Simulation summary

titanium at the Σ3 (112)[1-10] symmetric tilt grain boundary in fcc iridium, 1 solute atom per 0.72 nm² | GGA-PBEsol (remark: the same calculation in r2SCAN missed its lab check) | min E_seg vs. substitutional solute in bulk Ir (E_seg < 0: segregation favored) 0.09 eV